Formula & Symmetry & Method & Mean atomic volume [Å^3/atom] \\
\hline
Mo₃Ag & Pm3̄n & HSE06 & 15.6 \\
Ta5NbC4 & P4/m & PET-OMat-S (machine-learned potential) & 12.2 \\